Calculated properties

potassium copper vanadium nitride KCuVN₂ (space group P4̄m2, tetragonal), -1.5% isotropic strain within the (001) plane | GGA-PBEsol | lattice constant a: 3.438 Å | lattice constant c: 6.185 Å | density: 4.124 g/cm³ | mean distance to the nearest neighbour: 2.121 Å | shortest distance from N to its first shell of neighbours: 1.965 Å | longest distance from N to its first shell of neighbours: 1.965 Å
TaNb3As2Bi2 (space group Pmm2), +4.5% uniaxial strain along [001] | GGA-PBEsol | lattice constant a: 3.519 Å | lattice constant b: 3.559 Å | lattice constant c: 12.85 Å | density: 10.60 g/cm³ | mean distance to the nearest neighbour: 2.701 Å | shortest distance from Nb to its first shell of neighbours: 2.643 Å
hafnium niobium chromium nitride Hf₂Nb₂CrN₅ (space group I4/mmm, tetragonal), -2.4% isotropic strain within the (001) plane | GGA-PBEsol | lattice constant a: 3.032 Å | lattice constant c: 22.17 Å | density: 10.83 g/cm³ | mean distance to the nearest neighbour: 2.115 Å | shortest distance from N to its first shell of neighbours: 2.045 Å | longest distance from N to its first shell of neighbours: 2.358 Å
tantalum niobium carbide TaNb₂C₃ (space group Immm, orthorhombic), under uniaxial strain of -2.25% in the [001] direction | r²SCAN | lattice constant a: 3.191 Å | lattice constant b: 4.488 Å | lattice constant c: 9.285 Å | density: 10.06 g/cm³ | mean distance to the nearest neighbour: 2.219 Å | shortest distance from Ta to its first shell of neighbours: 2.208 Å
TiHf₃C₃N (space group R3m, rhombohedral), +1% isotropic strain within the (0001) plane | GGA-PBEsol | lattice constant a: 3.228 Å | lattice constant c: 31.01 Å | density: 11.27 g/cm³ | mean distance to the nearest neighbour: 2.246 Å | shortest distance from N to its first shell of neighbours: 2.253 Å | longest distance from N to its first shell of neighbours: 2.265 Å
AlBAsSb (space group R3m, rhombohedral) | r²SCAN | lattice constant a: 3.871 Å | lattice constant c: 19.67 Å | density: 4.577 g/cm³ | mean distance to the nearest neighbour: 2.331 Å | shortest distance from B to its first shell of neighbours: 2.278 Å | longest distance from B to its first shell of neighbours: 2.320 Å
HfZrTiN3 (space group P3m1), -1.2% biaxial strain in the (0001) plane | r²SCAN | lattice constant a: 3.120 Å | lattice constant c: 7.770 Å | density: 9.117 g/cm³ | mean distance to the nearest neighbour: 2.193 Å | shortest distance from N to its first shell of neighbours: 2.138 Å | longest distance from N to its first shell of neighbours: 2.297 Å
GdFe4B (space group P6/mmm) | PBE+U | lattice constant a: 5.091 Å | lattice constant c: 7.040 Å